Simulation summary

Crystal, Symmetry, Case, Method, Remark, Result, experiment
ScHf2Fe3, P4/mmm, "(100) surface, ending in ScHf2 over 3 Fe", DFT (r2SCAN), -, workfunction 3.92 eV, -
CaGe2O5, P-1, "Ca on Ge's site, site 1a at 0 0 0, in the growth that favours it most", r2SCAN with HSE06 band edges, -, E_form (EF at midgap) 3.51 eV, -
Mg₂Al₄Si₅O₁₈, "Cccm, No. 66", "neutral missing O atom, site 8l at 0.08 0.66 0, O-rich", DFT (r2SCAN), -, formation enthalpy 5.98 eV, -
MnN (101), "Pmmn, No. 59", "top layer 3 Mn, then 2 N", DFT (r2SCAN), -, surface energy γ 1.09 J/m², -
K₃Zr(SO₄)F₅·H₂O (021), "P2₁/c, No. 14", "top layer K, then H, from the bulk band edges", DFT (r2SCAN), -, ionisation energy 6.91 eV, -
AgMnPO₄ (001), "P-1, No. 2", "top layer O, then P", r2SCAN+U, -, mean of the two principal surface stresses (tension positive) 0.9 N/m, -
CaAl₂Ge₂ (10-10), "P-3m1, No. 164", "top layer Ca, then AlGe", DFT (r2SCAN), -, workfunction 2.75 eV, -
Bi₂Ti₄O₁₁, "C2/m, No. 12", -, DFT (r2SCAN), -, calculated band gap 2.50 eV, "Bi2Ti4O11 (monoclinic, C2/c): optical gap = 3.24 eV (powder, UV-Vis diffuse reflectance)"
delafossite YCuO2, R-3m, Mg on Y's site, r2SCAN with HSE06 band edges, further charges may be stable, E(-/0) - E_VBM 0.67 eV; E_CBM - E(-/0) 3.24 eV, -
rutile MgF₂, -, "native F interstitial, in the growth that favours it most", r2SCAN with HSE06 band edges, -, E_form (EF at midgap) 1.03 eV, -
BaCaSbI, "R-3m, No. 166", -, r2SCAN+rVV10, -, electron affinity EEA of the free-standing monolayer 3.60 eV; monolayer thickness t (top to bottom atomic plane) 11.89 Å; layer strain upon isolation from the bulk -1.2 %; layer-to-layer distance in the crystal 14.41 Å; minimum interlayer atom–atom distance 4.13 Å, -
4H-SiC, P63mc, "Sr on Si's site, site 2a at 0 0 0", DD-RSH-CAM, -, E(2-/-) - E_VBM 2.02 eV; E_CBM - E(2-/-) 1.34 eV, -